Q: What does PBE+D3(BJ) give for ordered W₀.₇₅Mo₀.₂₅Te₂ [Pm] (-1% [100] uniaxial strain)?
A: The unit-cell parameter a is 6.216 angstrom, the b-axis length is 3.493 angstrom, the c is 13.56 angstrom, the calculated density is 9.409 g/cc, the mean nearest-neighbour (NN) spacing is 2.742 angstrom and the shortest center-to-vertex distance in the Te coordination polyhedron is 2.707 angstrom.

Q: What does optB88-vdW give for ZrCl₄ [P2/c] (shear strain of +1.2% between the [001] and [010] directions)?
A: The computed band gap Eg is 3.54 eV.

Task: estimate the r2SCAN+rVV10 result for TiZrN₂I₂ [Pmm2].
Answer: directional harmonic mean hole mass ⟨1/mh*⟩⁻¹ 0.343 m_0

Task: estimate the DFT (PBE) result for Zn₂AgAu [Fm3̄m].
Answer: B0 106 GPa

Task: estimate the PBE0@PBE result for a sheet of Hf2ZrSe6 (+3% biaxial strain in its plane).
Answer: EA 4.20 eV

Q: What does MACE-MPA-0 (machine-learned potential) give for Al₃GaSc₂N₆ [Cm]?
A: The volume per atom is 9.8 Å^3/atom.

Task: estimate the DFT (PBE) result for ordered CdS₀.₅Se₀.₅ [P3m1].
Answer: volume per atom 28.1 Å^3/atom

Task: estimate the PET-OMAD-S (machine-learned potential) result for ordered Ge₀.₇₅Si₀.₂₅ [P3̄m1] (-0.8% [0001] uniaxial strain) (remark: without LO-TO splitting).
Answer: highest-frequency Γ mode without LO–TO splitting 389 1/cm

Q: What does DFT (PBEsol) give for Mn2FeNi9 [Cmmm] (+1% biaxial strain in the (001) plane)?
A: The unit-cell parameter a is 4.998 angstrom, the b-axis length is 15.00 angstrom, the c is 3.467 angstrom, the calculated density is 8.866 g/cc, the mean nearest-neighbour (NN) spacing is 2.467 angstrom and the shortest center-to-vertex distance in the Ni coordination polyhedron is 2.462 angstrom.

Task: estimate the DFT (PBE) result for NiCo₂Fe₃ [Cmmm] (+2% equibiaxial strain in (001)).
Answer: maximum first-shell bond length around nickel 2.917 angstrom and εzz (z normal to the (001) plane) -3.469 %

Q: What does PET-OMat-S (machine-learned potential) give for AlGa₂In₃P₆ [P3m1]?
A: The volume per atom is 23.6 Å^3/atom.

Task: estimate the DFT (PBEsol) result for brannerite-type CdV2O6 [C2/m].
Answer: shortest center-to-vertex distance in the V coordination polyhedron 1.681 angstrom and maximum first-shell bond length around vanadium 1.854 angstrom

Task: estimate the DFT (PBEsol) result for TiSrO₂ [R3m] (remark: doubtful).
Answer: volume per atom 16.1 Å^3/atom

Q: What does DFT (PBEsol) give for Sn₄Ag₃Au₂Cu₃ [P2/m]?
A: The density of electronic states g(E) within roughly 0.4 eV on either side of the Fermi level is 0.360 states/eV per atom.

Task: estimate the DFT (PBE) result for HfAl₂SrO₆ [P4/mmm] (under 6 GPa).
Answer: volume per atom 9.9 Å^3/atom

Task: estimate the DFT (PBEsol) result for HfTaMoSi6 [P2].
Answer: volume per atom 14.5 Å^3/atom